Computed values

crystal	space group	system	functional	on-state drain current per unit width of the p-channel device [μA/μm]
Zn3Ga6Ge2SiAs3P9	Cm	carriers: holes, level: amset, length: 16, thickness: 5, oxide: 1, gates: 2, supply: 0.7, off: -8	DEVSIM, from AMSET on r2SCAN's bands	990